Computed values

We ran G0W0@r²SCAN, before the exciton on C11H9BN2F4 (space group #1) and found that its computed band gap by G0W0, before the exciton is 4.03 eV.
When Cs2BeGeTe4 (space group #70) is calculated with r²SCAN, the electronic permittivity by r2SCAN is 4.93.